Computed values

Compound & Symmetry & Method & Remark & Top optical phonon [cm⁻¹] \\
\hline
Mo$_{3}$SiC & Cmcm, No. 63 & PET-OMAD-S (machine-learned potential) & without LO-TO splitting & 722 \\
SrSnSe$_{2}$ & Cm, No. 8 & MACE-MPA-0 (machine-learned potential) & without LO-TO splitting & 145 \\